Calculated properties

PBEsol+DMFT predicts that monoclinic intermetallic RuPd₃Ni₂ (P2/m) has a largest long-lived d-shell local moment in the paramagnetic state of 0.741 Bohr magnetons, a maximum instantaneous local moment of a d shell of 1.726 Bohr magnetons and a ratio of the quasiparticle effective mass to the band mass of 1.793.